clean W(110) surface, C atom (bonded to H and 2 C, and to 2 W of the surface; C-C 1.48 to 1.52 Å, C-surface W 2.29 to 2.49 Å) of intact adsorbed RuCp2, surface coverage 0.88 nm⁻² by PBEsol ΔSCF on r²SCAN+rVV10 geometries (remark: its lab check passed, but had no case like this; partly dissociated, with a bond stretched by over 18%) → binding energy Eb of the carbon 1s level with respect to the Fermi energy after calibration to one experimental line 285.02 eV
SiO2(101) (α-cristobalite, single SiOH: 4.9 nm⁻²), C atom (in C3H10NOSi; bonded to 3 H and N; one of 2 alike) of the adsorbed product of the step O-SiMe2(NMe2)* + H2O → O-SiMe(NMe2)(OH)* + CH4 (earlier: SiMe2(NMe2)2 binds at O-H and loses NMe2 as HNMe2), surface coverage 0.61 nm⁻² by PBEsol ΔSCF on r²SCAN+rVV10 geometries (remark: its lab check passed, but had no case like this; the product may have lower forms) → C 1s binding energy (referenced to the vacuum level of the adsorbate-free surface, calibrated to one measured line) 291.02 eV
β-Si3N4(0001) slab terminated by 6.0 NH2 and 6.0 NH per square nanometer of surface, C atom (in C4H10Al; bonded to 2 H, C and Al; one of 2 alike) of the adsorbed product of the step N-H* + AlEt3 → N-AlEt2* + C2H6, surface coverage 0.67 nm⁻² by r²SCAN ΔSCF on r²SCAN+rVV10 geometries (remark: its lab check passed, but had no case like this; the product may have lower forms) → C 1s binding energy (referenced to the vacuum level of the adsorbate-free surface, calibrated to one measured line) 286.82 eV
gaseous tricarbonyl(2,3-dimethylbutadiene)ruthenium (Ru(dmbd)(CO)3), C atom (bonded to 3 C and Ru; one of 2 alike), gas phase, single molecule by HSE06 ΔSCF on r²SCAN+rVV10 geometries (remark: its lab check passed, but lacked some of these elements) → C 1s photoelectron peak position on a vacuum-referenced binding-energy scale calibrated with one experimental line 291.07 eV, ΔBE(C 1s) vs. gas-phase CH4 (reference C bonded to 4 H) 0.23 eV